DFT results

At the DFT-r2SCAN level, kiddcreekite (Cu6SnWS8) shows a first moment of the normalized copper partial phonon density of states of 129 cm⁻¹, a first moment of the normalized tin partial phonon density of states of 143 cm⁻¹, a first moment of the normalized tungsten partial phonon density of states of 165 cm⁻¹ and a first moment of the normalized sulfur partial phonon density of states of 276 cm⁻¹. At the DFT-r2SCAN level, avogadrite (KBF4) [Pnma] shows a first moment of the normalized potassium partial phonon density of states of 120 cm⁻¹, a first moment of the normalized boron partial phonon density of states of 911 cm⁻¹ and a first moment of the normalized fluorine partial phonon density of states of 342 cm⁻¹.